DFT results

Calculations on GaInO3 (space group #161) with r²SCAN yield a m_h* (harmonic average over directions) of 1.545 mₑ.
Calculations on a sheet of In3GaSe3S with PBEsol (remark: doubtful) yield a m_h* (harmonic average over directions) of 5.657 mₑ.